First-principles data

Compound  Space group  System  Functional  Remark  Result  experiment
yttrium lutetium aluminum oxide YLuAl2O6  P-3m1  -  DFT-PBE  -  volume 11.7 Å³/atom  -
ordered Hf0.25Zr0.75O2  Amm2  -3% biaxial strain parallel to (001), zero out-of-plane strain  DFT-PBE  -  mean distance to the nearest neighbour 2.046 Å; shortest distance from Zr to its first shell of neighbours 2.044 Å; longest distance from Zr to its first shell of neighbours 2.051 Å  -
L10 AuAg  P4/mmm  +1.5% uniaxial strain along [100]  SCAN  -  density of states within about 0.2 eV of the Fermi level 0.279 states/eV per atom; mean Fermi velocity 12.60 10⁵ m/s  -
ordered W0.75Mo0.25S0.25Se1.75  P3m1  -  PET-MAD-S 1.6 (machine-learned potential)  doubtful: it includes the strain energy of another functional's geometry  formation energy -0.67 eV/atom  -
In3Al2N5  R3m  -  DFT-PBE  -  hole mass (harmonic mean over directions) 0.228 m_e  -
AlB2N3  Amm2  -  r2SCAN+rVV10  doubtful: it includes the strain energy of another functional's geometry  formation energy -1.06 eV/atom  -
cadmium nickel oxide CdNi3O4  Pm-3m  -  PW91  -  net magnetic moment 0.72 μB/atom  -
AlBSb2  R3m  -  MACE-MPA-0 (machine-learned potential)  -  volume 23.9 Å³/atom  -
Ba3Ti2SnO9  Cmmm  -  SevenNet-0 (machine-learned potential)  -  volume 13.6 Å³/atom  -
ordered Cd0.5Zn0.5Se  R3m  +3% biaxial strain parallel to (0001), zero out-of-plane strain  DFT-PBEsol  -  energy relative to the unstrained cell 16.13 meV/atom; mean in-plane stress, positive in tension 3.452 GPa  -
Mg3SSeTe  P3m1  -  DFT-PBEsol  -  bulk modulus 45 GPa  -
wurtzite indium arsenide  P6_3mc  -  DFT-PBEsol  -  lattice constant a 4.288 Å; lattice constant c 7.048 Å; density 5.615 g/cm³; mean distance to the nearest neighbour 2.630 Å; shortest distance from In to its first shell of neighbours 2.630 Å; longest distance from In to its first shell of neighbours 2.638 Å  a = 4.274 Å (wurtzite); InAs (F-43m): density = 5.68 g/cm³ (300 K)